DFT results

PBEsol on rescaled r2SCAN geometries run on orthorhombic RhSi (Pnma, No. 62), Br_i, most stable site, Br taken from Br2 gas (remark: not checked against measurements; the lowest interstitial has a host atom off its site, which may take a high barrier to reach; the small cell strains the interstitial, raising its energy) finished: solution energy E_sol excluding zero-point energy = 5.66 eV, solution energy including r2SCAN zero-point energy = 5.68 eV
r2SCAN on r2SCAN+rVV10 geometries run on a-Zr2Al2O7, one H2 molecule, at one cell's lowest site, centred 2.08 Å from the nearest atom of the undisturbed glass, closest contact H to O 1.94 Å (remark: not checked against measurements; a learned potential made the glass; for the intact gas, which may also react with the glass) finished: solution energy (relative to the free gas, negative if bound) = 0.49 eV